Calculated properties

H adatom on Ir(211) already carrying 9.1 O atoms/nm², lateral cell area: 1.09 nm² by r²SCAN+rVV10//rev-vdW-DF2 (remark: the same calculation in rev-vdW-DF2 missed its lab check on clean surfaces; the layer rearranges into a lower form than its reference; the search may have missed a lower arrangement of the layer) → formation energy (against H2(g)) -0.62 eV, change in adsorption energy from the clean surface (positive if weaker) 0.30 eV
alpha-quartz germania, Sr substituting for Ge by DD-RSH-CAM (remark: this charge state isn't settled) → distance from the Sr atom to its nearest neighbour, O (charge -1) 2.27 Å, displacement of the Sr atom from the lattice site (charge -1) 1.20 Å, distance from the Sr atom to its nearest neighbour, O (charge -2) 2.28 Å, displacement of the Sr atom from the lattice site (charge -2) 0.26 Å